DFT results

| Formula | Symmetry | Case | Functional | Remark | Result |
|---|---|---|---|---|---|
| CdZnIn4O8 | F-43m | N-for-O substitution (next to 1 Cd and 3 In), 6.25% N | PBEsol | - | total magnetic moment per cell 0.999 Bohr magnetons; largest local spin magnetic moment μ_spin 0.411 Bohr magnetons |
| Mn2ZrTiO6 | R3 | neutral Zr vacancy, 40-atom cell | PBEsol | - | total magnetic moment per cell 2 Bohr magnetons |
| In3GaO6 | R3 | neutral In vacancy (site 2 of 3), 40-atom cell | AM05 | - | total magnetic moment per cell 3 Bohr magnetons; largest local spin magnetic moment μ_spin 0.425 Bohr magnetons |
| calcium selenate (CaSeO4) | I4_1/a | F-for-O substitution, 1 in 16 | r²SCAN | - | total magnetic moment per cell 1 Bohr magnetons; largest local spin magnetic moment μ_spin 0.171 Bohr magnetons |
| Li2BiNbO6 | R-3 | Zr-for-Nb substitution, 1 in 4 | r²SCAN | - | total magnetic moment per cell 1 Bohr magnetons; largest local spin magnetic moment μ_spin 0.062 Bohr magnetons |
| Ca2Mg4AsN3 | P1 | La-for-Ca substitution (5-fold site), 1 in 6 | r²SCAN | - | total magnetic moment per cell 1 Bohr magnetons; largest local spin magnetic moment μ_spin 0.063 Bohr magnetons |
| matlockite-type SrFBr | P4/nmm | S-for-Br substitution, 1 in 8 | PBEsol | - | total magnetic moment per cell 1 Bohr magnetons; largest local spin magnetic moment μ_spin 0.697 Bohr magnetons |
| WMoSTe3 | P3m1 | neutral S vacancy, 24-atom cell | PBE | doubtful | total magnetic moment per cell 0.222 Bohr magnetons; largest local spin magnetic moment μ_spin 0.076 Bohr magnetons |
| Rb2MnS2 | Ibam | neutral H interstitial, 30-atom cell | optB86b-vdW+U | not the ground state | total magnetic moment per cell 29 Bohr magnetons; largest local spin magnetic moment μ_spin 4.501 Bohr magnetons |
| Al3InN4 | P-43m | neutral native N interstitial, 32-atom cell | SCAN | - | total magnetic moment per cell 1 Bohr magnetons; largest local spin magnetic moment μ_spin 0.318 Bohr magnetons |
| zincblende aluminium arsenide | - | neutral Al vacancy, 32-atom cell | PBE+D3(BJ) | doubtful: the moment doesn't fit the electron count, so bands are partly filled on this k-mesh | total magnetic moment per cell 1.723 Bohr magnetons; largest local spin magnetic moment μ_spin 0.120 Bohr magnetons |
| β-H2NiO2 | - | N-for-O substitution, under +0.75% of biaxial strain in the (0001) plane, 8.33% N | LDA | - | total magnetic moment per cell 11 Bohr magnetons; largest local spin magnetic moment μ_spin 1.572 Bohr magnetons |
| GeBi2Sb2Te7 | P3m1 | Hf-for-Sb substitution (site 1 of 2), 1 in 6 | rVV10 | doubtful: the moment doesn't fit the electron count, so bands are partly filled on this k-mesh | total magnetic moment per cell 0.533 Bohr magnetons; largest local spin magnetic moment μ_spin 0.088 Bohr magnetons |
| cubic BaSnO3 | Pm-3m | Fe substituting for Sn, 25% Fe | PBE | - | total magnetic moment per cell 4 Bohr magnetons; largest local spin magnetic moment μ_spin 3.367 Bohr magnetons |
| beta-BaFe2S4 | - | neutral Ba vacancy, 28-atom cell | PBE | - | total magnetic moment per cell 0.004 Bohr magnetons; largest local spin magnetic moment μ_spin 2.287 Bohr magnetons |
| macedonite (lead(II) titanate) | - | In-for-Pb substitution, 16.7% In | PBEsol | - | total magnetic moment per cell 0.999 Bohr magnetons; largest local spin magnetic moment μ_spin 0.394 Bohr magnetons |